When the reaction CoCp(CO)2 → Co(C5H5)(CO)* + CO* (CoCp(CO)2 = dicarbonyl(cyclopentadienyl)cobalt) at a full inhibitor layer of aniline (bound by aniline → C6H6N* + ½ H2; 5.4 per nm²) on bare Cu(111) surface (1.48 nm² cell, gas at 10 Pa) is calculated with transition-state theory on rev-vdW-DF2//r²SCAN+rVV10 (remark: not checked against measurements; a surface atom is drawn up, over an unknown barrier; from a constrained structure, not a true saddle; with estimated vibrations), the log10 of the forward rate constant from the adsorbed state (s⁻¹) at 250 °C is -18.0.

When the reaction O-H* + Ru(EtCp)2 → O-Ru(EtCp)* + EtCpH (Ru(EtCp)2 = bis(ethylcyclopentadienyl)ruthenium) at a full inhibitor layer of (dimethylamino)trimethylsilane (bound by SiMe3(NMe2) + H* → SiC3H9* + C2H7N; 2.8 per nm²) on hydroxylated (0001) surface of wurtzite ZnO with 5.6 bridging OH groups per nm² (1.44 nm² cell, gas at 10 Pa) is calculated with transition-state theory on rev-vdW-DF2//r²SCAN+rVV10 (remark: not checked against measurements; from a constrained structure, not a true saddle; the final products' energy is unknown; the polar slab has an unscreened field; with estimated vibrations), the log10 of the net rate per site in s⁻¹ at 150 °C, ignoring competing reactions is -55.4, the log10 of the net rate per site in s⁻¹ at 250 °C, ignoring competing reactions is -45.1 and the log10 of the net rate per site in s⁻¹ at 350 °C, ignoring competing reactions is -38.1.

When the reaction MoOF3* + H2 → MoHOF2* + HF on O-MoOF₃* product of O-H* + MoOF₄ → O-MoOF₃* + HF on hydroxylated monoclinic ZrO₂(1̄11) with 4.5 bridging OH/nm² (1.33 nm² cell) is calculated with r²SCAN+rVV10 (remark: the saddle may be that of another motion), the ΔZPE‡ relative to the separated reactants is 0.18 eV.

We ran r²SCAN+rVV10 on MoO2Cl2 adsorbed on a full inhibitor layer of pyridine (bound by pyridine → C5H4N* + ½ H2; 5.2 per nm²), less one molecule per cell, on bare cubic-phase TaN(100) with a distortion (1.54 nm² cell) (remark: not checked against measurements; the ideal slab's distortion is peculiar to this cell) and found that its adsorption energy of the intact molecule, negative when bound is -3.65 eV.

We ran transition-state theory on rev-vdW-DF2//r²SCAN+rVV10 on the reaction O-H* + RuCp2 → O-Ru(C5H5)* + CpH (RuCp2 = bis(cyclopentadienyl)ruthenium) on amorphous Si₂N₂O (1.7 NH₂/nm², 3.4 OH/nm², 3.4 NH/nm²) (1.18 nm² cell, gas at 10 Pa) (remark: not checked against measurements; its edge-sharing tetrahedra may be unusually reactive; one patch of a glass that a learned potential made; the slab has a lower form) and found that its Arrhenius activation energy for desorption of the gaseous product at 250 °C is 1.47 eV and its log10(k_des/s⁻¹) of the gaseous product at 250 °C is 4.8.

When an inhibitor layer of 1-octanethiol (bound by OctSH + OH* → C8H17S* + H2O) on a-HfO₂ (6.7 OH/nm²) (1.19 nm² cell, 0.8 molecules per nm²) is calculated with r²SCAN+rVV10 (remark: one patch of a glass that a learned potential made), the slab E_HOMO (vacuum level = 0) is -5.84 eV and the lowest unoccupied eigenvalue of the slab, aligned to the vacuum level is -1.56 eV.

We ran ωB97M-V//r²SCAN+rVV10 on the reaction C10H23Si* + H2 → C10H24Si + H* at a full inhibitor layer of (dimethylamino)dimethyl(octyl)silane (bound by SiMe2(nOct)(NMe2) + H* → SiC10H23* + C2H7N; 2.8 per nm²) on a-SiO₂ (4.1 OH/nm²) (1.45 nm² cell) (remark: r2SCAN+rVV10 missed its lab check on layers' densities and losses; crowded by its periodic images; one patch of a glass that a learned potential made; the reference surface relaxed to a lower form; the slab has a lower form) and found that its surface reaction barrier starting from the adsorbed state is 2.62 eV and its ΔE‡ relative to the separated reactants is 2.52 eV.

We ran transition-state theory on r²SCAN+rVV10 on MoCl5 adsorbed on a full inhibitor layer of phenylphosphonic acid (bound by PhPO3H2 → PC6H6O3* + ½ H2; 2.0 per nm²) on bare Mo(110) (1.54 nm² cell, gas at 10 Pa) (remark: not checked against measurements; each molecule is taken to wait as the bound ion; the adsorbed precursor is ionized, so this holds only at about one per cell; with estimated vibrations) and found that its log10(θ) at adsorption-desorption equilibrium for the intact molecule, 400 °C, reactions ignored is 0.0.

When the reaction [C4H9S]* + GaCl3 → Cl* + [C4H9S]GaCl2 at a full inhibitor layer of butanethiol (bound by BuSH → C4H9S* + ½ H2; 5.6 per nm²) on clean TiN (100) facet (1.78 nm² cell, gas at 10 Pa) is calculated with transition-state theory on r²SCAN+rVV10 (remark: not checked against measurements; from a constrained structure, not a true saddle; the reference layer relaxed to a lower form; the top may be a constrained point on the way into the layer; with estimated vibrations), the Arrhenius activation energy at 250 °C, relative to the adsorbed state is 1.47 eV, the log10 of the prefactor of the reaction from the adsorbed state in s⁻¹ at 250 °C is 12.1, the log10 of the forward rate constant from the adsorbed state (s⁻¹) at 250 °C is -2.1 and the log10 of the probability of reaction per gas-surface collision at 250 °C is -15.4.

When the reaction CCTBA → Co2(CO)5(C6H10)* + CO* (CCTBA = dicobalt hexacarbonyl tert-butylacetylene) at a full inhibitor layer of butanethiol (bound by BuSH → C4H9S* + ½ H2; 5.7 per nm²) on bare Ru(0001) surface (1.57 nm² cell, gas at 10 Pa) is calculated with transition-state theory on r²SCAN+rVV10 (remark: not checked against measurements; a surface atom is drawn up, over an unknown barrier; from a constrained structure, not a true saddle; the final products' energy is unknown; the inhibitors move aside, over an unknown barrier; with estimated vibrations), the log10 of the net rate per site in s⁻¹ at 150 °C, ignoring competing reactions is -62.3, the log10 of the net rate per site in s⁻¹ at 250 °C, ignoring competing reactions is -51.5 and the log10 of the net rate per site in s⁻¹ at 350 °C, ignoring competing reactions is -44.1.

When bis(ethylcyclopentadienyl)ruthenium adsorbed on a full inhibitor layer of aniline (bound by aniline → C6H6N* + ½ H2; 2.7 per nm²) on bare W(110) surface (1.48 nm² cell) is calculated with optB88-vdW//r²SCAN+rVV10 (remark: not checked against measurements), the adsorption energy of the intact molecule, negative when bound is -1.18 eV.

We ran r²SCAN+rVV10 on the reaction N-H* + Hf(MeCp)2Me(OMe) → N-Hf(MeCp)2Me* + MeOH (Hf(MeCp)2Me(OMe) = methoxo(methyl)bis(methylcyclopentadienyl)hafnium) on Si(100)-(2×1), with one NH2 and one H on each dimer, and every NH2 on the same side of the row (1.18 nm² cell) and found that its bond distance of the new Hf-N bond in the final state is 2.10 Å.

When the reaction O-H* + MoF6 → O-MoF5* + HF at a full inhibitor layer of ethanol (bound by EtOH + OH* → C2H5O* + H2O; 5.4 per nm²) on a-Al₂O₃ (7.2 OH/nm²) (1.11 nm² cell, gas at 10 Pa) is calculated with transition-state theory on rev-vdW-DF2//r²SCAN+rVV10 (remark: not checked against measurements; from a constrained structure, not a true saddle; one patch of a glass that a learned potential made; the slab has a lower form; with estimated vibrations), the log10 of the forward rate constant from the adsorbed state (s⁻¹) at 400 °C is 9.2.

When the reaction Ru(cymene)(chd) → Ru(cymene)* + chd (Ru(cymene)(chd) = (1,3-cyclohexadiene)(p-cymene)ruthenium) on amorphous MoO₃ slab with a surface OH density of 4.1 per nm², modeling the native oxide on molybdenum (1.46 nm² cell) is calculated with r²SCAN+rVV10 (remark: this method missed its lab check on barriers; a lower path may exist; from a constrained structure, not a true saddle; its electronic state is in doubt; one patch of a glass that a learned potential made), the surface reaction barrier starting from the adsorbed state is 1.59 eV and the ΔE‡ relative to the separated reactants is -0.38 eV.

When the reaction Si-H* + MoF6 → Si-F* + MoHF5 on H/Si₀.₅Ge₀.₅(100)-(2×1) (two H per dimer, one on each atom) (1.22 nm² cell, gas at 10 Pa) is calculated with transition-state theory on r²SCAN+rVV10 (remark: this method missed its lab check on sticking probabilities; an electron probably moves on adsorption; one random arrangement of the alloy; the path was followed in a higher electronic state), the Arrhenius activation energy at 250 °C, relative to the adsorbed state is 0.89 eV, the log10 of the prefactor of the reaction from the adsorbed state in s⁻¹ at 250 °C is 11.0 and the log10 of the forward rate constant from the adsorbed state (s⁻¹) at 250 °C is 2.5.

We ran r²SCAN+rVV10 on H2 adsorbed on amorphous WO3 with 4.1 OH per nm² (a model of tungsten's native oxide), carrying the product of O-H* + Mo(NtBu)2(NMe2)2 → O-Mo(NtBu)2(NMe2)* + HNMe2 (1.46 nm² cell) (remark: one patch of a glass that a learned potential made; the precursor's own reaction is doubtful) and found that its adsorption-induced dipole moment per cell, positive if its positive end points away from the surface is -0.01 e Å, its zero-point correction to the adsorption energy, ΔE_ZPE is 0.06 eV and its entropy change on adsorption (harmonic approximation, 250 °C, 1 bar) is -80 J/(mol K).

We ran transition-state theory on optB88-vdW//r²SCAN+rVV10 on the reaction O-H* + RuCp2 → O-Ru(C5H5)* + CpH (RuCp2 = bis(cyclopentadienyl)ruthenium) on rutile SnO₂(110) terminated by 4.7 terminal and 4.7 bridging OH groups per nm² (1.29 nm² cell, gas at 10 Pa) (remark: r2SCAN+rVV10 missed its lab check on sticking probabilities; an electron probably moves on adsorption; other bonds change too; sensitive to the slab's thickness) and found that its Arrhenius activation energy at 250 °C, relative to the adsorbed state is 1.62 eV and its log10 of the forward rate constant from the adsorbed state (s⁻¹) at 250 °C is -3.1.

We ran transition-state theory on ωB97M-V//r²SCAN+rVV10 on the reaction Ru(cymene)(chd·H)* + H2 → Ru(chd·H)(H2)* + cymene (with the co-reactant's H-H bond parted) on amorphous Ta₂O₅ at an OH density of 4.7 per nm² on which Ru(cymene)(chd) has bound as O-Ru(cymene)(chd·H)* by taking H from a surface O-H* (1.27 nm² cell, gas at 10 Pa) (remark: not checked against measurements; a lower path may exist; an approximate top, which may be no true saddle; an unconfirmed saddle; one patch of a glass that a learned potential made; the slab has a lower form; with estimated vibrations) and found that its log10 of the net rate per site in s⁻¹ at 150 °C, ignoring competing reactions is -11.8, its log10 of the net rate per site in s⁻¹ at 250 °C, ignoring competing reactions is -8.9, its log10 of the net rate per site in s⁻¹ at 350 °C, ignoring competing reactions is -7.0 and its log10 of the net rate per site in s⁻¹ at 450 °C, ignoring competing reactions is -5.5.

We ran transition-state theory on optB88-vdW//r²SCAN+rVV10 on the reaction O-H* + MoF6 → O-MoF5* + HF (with that O pulled off the surface in the product's settled form) on a-InGaZnO₄ (6.9 OH/nm²) (1.16 nm² cell, gas at 10 Pa) (remark: r2SCAN+rVV10 missed its lab check on sticking probabilities; a lower, reacted state exists; includes a rearrangement of the surface; one patch of a glass that a learned potential made; other bonds change too; the slab has a lower form; with estimated vibrations) and found that its Arrhenius activation energy at 250 °C, relative to the adsorbed state is 0.94 eV and its log10 of the forward rate constant from the adsorbed state (s⁻¹) at 250 °C is 4.4.

When the initial uptake of (cyclopentadienyl)trimethoxohafnium with no inhibitor on pristine Cu(111) against AlN(0001) whose top-layer Al atoms carry NH₂ (75%) or NH₃ (25%) (precursor at 10 Pa) is calculated with transition-state theory on optB88-vdW//r²SCAN+rVV10 (no better than guessing on published processes) (remark: r2SCAN+rVV10 missed its lab check on sticking probabilities; first steps on ideal surfaces, not a film's selectivity; the limits are for a further step that takes 1 s or no time; this approach missed its lab check on selectivity; uptake on AlN may be too low), the lower limit of the common logarithm of the Cu(111)-to-AlN uptake-rate ratio at 150 °C is 9.1 and the lower limit of the common logarithm of the Cu(111)-to-AlN uptake-rate ratio at 350 °C is 5.5.

We ran r²SCAN+rVV10 on H2O adsorbed on a full inhibitor layer of aniline (bound by aniline + OH* → C6H6N* + H2O; 3.8 per nm²) on OH-terminated disordered RuO₂ layer on Ru(0001) at 3.8 OH/nm², modelling native ruthenium oxide (1.57 nm² cell) (remark: its electronic state is in doubt; one patch of a glass that a learned potential made) and found that its adsorption-induced dipole moment per cell, positive if its positive end points away from the surface is -0.06 e Å, its adsorption-induced work function change is 0.06 eV, its zero-point correction to the adsorption energy, ΔE_ZPE is 0.11 eV and its entropy change on adsorption (harmonic approximation, 250 °C, 1 bar) is -164 J/(mol K).

We ran transition-state theory on ωB97M-V//r²SCAN+rVV10 on the reaction O-H* + Si(nPr)(OMe)3 → O-Si(nPr)(OMe)2* + MeOH (Si(nPr)(OMe)3 = trimethoxy(propyl)silane) on β-phase Si₃N₄(0001) covered by 6.0 OH and 6.0 NH per nm² (1.50 nm² cell, gas at 10 Pa) (remark: r2SCAN+rVV10 missed its lab check on sticking probabilities; a lower path may exist; the slab has a lower form) and found that its log10 of the net rate per site in s⁻¹ at 150 °C, ignoring competing reactions is -5.4, its log10 of the net rate per site in s⁻¹ at 250 °C, ignoring competing reactions is -5.1, its log10 of the net rate per site in s⁻¹ at 350 °C, ignoring competing reactions is -4.9 and its log10 of the net rate per site in s⁻¹ at 450 °C, ignoring competing reactions is -4.7.

When the reaction Ru(dmpd)2 → C14H21Ru* + H* (by C-H scission; Ru(dmpd)2 = bis(2,4-dimethylpentadienyl)ruthenium) on bare Pt(111) surface (1.07 nm² cell) is calculated with r²SCAN+rVV10 (remark: not checked against measurements; its electronic state is in doubt), the reaction energy to the adsorbed products, relative to the separated reactants is -2.48 eV.

When MoF6 adsorbed on bare Ir(111) (1.02 nm² cell) is calculated with rev-vdW-DF2//r²SCAN+rVV10 (remark: this method missed its lab check on desorption; the adsorbed molecule has a nearly broken bond), the adsorption energy of the intact molecule, negative when bound is -0.31 eV.